PET-MAD-S 1.6 (machine-learned potential) gives Ca4S3O (space group Pm-3m) (remark: doubtful: the cell and its end members may not have kept one structure) a formation energy referenced to the Fm3̄m phases of CaO and CaS of 187.6 meV per atom.